{"formula": "4H-carborundum", "case": "pair made of a substitutional Mg impurity at the Si site and a F interstitial, at the h site of Si, total magnetic moment 0 μ_B for q = -1 and 1 μ_B for q = -2, metastable configuration for q = -1", "xc": "DD-r2SCAN", "remark": "one charge is never the lowest (negative U)", "transition level above valence band (-1/-2) [eV]": 2.13, "transition level below conduction band (-1/-2) [eV]": 1.37}
{"formula": "diamond cubic elemental silicon", "case": "pair made of a substitutional In impurity and a Fe interstitial, spin-polarized, total moment 4 μB at charge state +1 and 3 μB at charge state 0", "xc": "DFT-r2SCAN", "remark": "one charge would lose its carrier to a band; this method missed its lab check", "transition level above valence band (+1/0) [eV]": -0.07, "transition level below conduction band (+1/0) [eV]": 0.85}
{"formula": "InP(110) clean surface", "case": "reaction Mg(C5H5)2(g) → MgC5H5* + C5H5* (dissociative adsorption; MgC5H5 goes to the In atom and C5H5 to the P atom) at two top atoms that face each other across a trough (bare In and bare P), slab model with a 1.47 nm² lateral cell", "xc": "HSE06-D3(BJ)//r2SCAN+rVV10", "remark": "not checked against measurements", "adsorption energy before reaction (negative if bound) [eV]": -1.34, "reaction energy (from the separated reactants to the product) [eV]": -0.19}
{"formula": "single Mg atom adsorbed at a close-packed step of Cu(100)", "xc": "transition-state theory on PBEsol with r2SCAN+rVV10's prefactor", "remark": "the same calculation in r2SCAN+rVV10 missed its lab check on barriers", "rate per path of hopping along the step's foot (25 °C) [s⁻¹]": 1.6e+09, "rate per path of hopping along the step's foot (100 °C) [s⁻¹]": 7.6e+09, "rate per path of hopping along the step's foot (250 °C) [s⁻¹]": 4.5e+10, "rate per path of hopping along the step's foot (400 °C) [s⁻¹]": 1.2e+11}
{"formula": "tetragonal SrTiO3", "sg": "I4/mcm", "case": "Na on Sr's site next to Sc on Ti's site, charge -1, spin 1/2, about C1 symmetry, nucleus: O with 1 Ti at 1.88 Å, 1 Sc at 2.06 Å, 1 Na at 2.70 Å and 2 Sr at 2.70 to 2.87 Å, 2.53 Å from the atom with the most spin", "xc": "r2SCAN on HSE06 geometries", "remark": "this charge is never the stable one; some of the distortion may be the host's own", "quadrupole coupling eQVzz/h of ¹⁷O [MHz]": -2.86, "net spin on the atom (in its Voronoi cell) [electrons]": 0.156}
{"formula": "substitutional Ti on the Si sublattice at the Σ5 (210)/[001] STGB in fluorite NiSi₂", "case": "one solute per 1.30 nm² of GB, occupying the most loosely packed Si site", "xc": "DFT-r2SCAN", "remark": "not checked against measurements", "segregation energy from a substitutional site in bulk NiSi2 (negative if bound) [eV]": -0.22}
{"formula": "ZrO₂ (polar orthorhombic Pca2₁) doped with Ga on 6.25% of the cation sublattice and charge-balanced by vacancies on 1.56% of O sites", "case": "(111) film with ε_xx = ε_yy = 0% in the film plane, one Zr₃₀Ga₂O₆₃ SQS supercell, homogeneous reversal, former spacer layers carrying the polarization afterwards and former polar layers acting as spacers", "xc": "DFT-r2SCAN", "remark": "not checked against measurements", "switching barrier [meV per formula unit]": 25.6, "energy of the reversed state relative to the start, with the dopants left in place [meV per formula unit]": 19.4, "spontaneous polarization (half the charge switched along c) [μC/cm²]": 39.3}
{"formula": "cubic tantalum(IV) carbide", "sg": "Fm3̄m", "case": "substitutional Bi impurity at the C site", "xc": "optB86b-vdW on r2SCAN geometries", "remark": "not checked against measurements; may not be converged with the cell's size", "solution energy (against bulk Bi and diamond) [eV]": 10.22}
{"formula": "zb-AlN:B,La with B on 4.17% and La on 4.17% of cation sites", "case": "fully relaxed Al₄₄B₂La₂N₄₈ supercell, one special quasi-random structure", "xc": "r2SCAN+rVV10", "remark": "not checked against measurements", "lattice constant a [Å]": 4.385}
{"formula": "H₂ on Al/Ru-terminated RuAl(110)", "xc": "detailed balance with unit sticking on rev-vdW-DF2", "remark": "this method missed its lab check on binding energies", "log10 of the desorption rate constant in s⁻¹ (200 °C)": 6.4, "log10 of the desorption rate constant in s⁻¹ (300 °C)": 7.8, "log10 of the desorption rate constant in s⁻¹ (400 °C)": 8.7}
{"formula": "zinc-blende gallium monoarsenide", "case": "pair made of a substitutional N impurity at the As site and a vacant Ga site, charge -3, C3v symmetry, local vibrational mode: the 2nd highest of 2", "xc": "HSE06 at r2SCAN's lattice", "harmonic wavenumber (64-site cell, one k-point) [cm-1]": 316}
{"formula": "reaction AlH(dmap)* → Al(dmap)* + H* on Al-terminated NiAl(100)", "case": "dmap: 1-dimethylamino-2-propoxide", "xc": "harmonic transition-state theory on r2SCAN+rVV10//rev-vdW-DF2", "remark": "the same calculation in rev-vdW-DF2 missed its lab check on barriers", "log10 of the forward rate constant in s⁻¹ (200 °C)": 8.8, "log10 of the forward rate constant in s⁻¹ (300 °C)": 9.6, "log10 of the forward rate constant in s⁻¹ (400 °C)": 10.2, "log10 of the backward rate constant in s⁻¹ (300 °C, per site at unit coverages)": 9.1}